Formula  Symmetry  Theory  Result
CH3NH3SnBr3  Pm  r2SCAN+rVV10  electron mass within layers 0.29 m_e; electron density of states mass 0.56 m_e; effective density of conduction states at 300 K 1.1e+19 per cm³; distance to the next conduction band 0.02 eV; hole mass 0.12 m_e; hole mass within layers 0.11 m_e
Ag3ZrS4  P-43m  r2SCAN+rVV10  energy of formation -0.5 eV per atom
BaPd5As3  Cmcm  r2SCAN  permittivity at 633 nm (ε1) -3.4; permittivity at 633 nm (ε2) 19
lithium chromate(V) (Li3CrO4)  P212121  r2SCAN+U  shear modulus 32.3 GPa; Young's modulus 83.4 GPa; Poisson ratio 0.29; density 2.67 g/cm³; hydrostatic bulk modulus 65.3 GPa; universal anisotropy index 0.31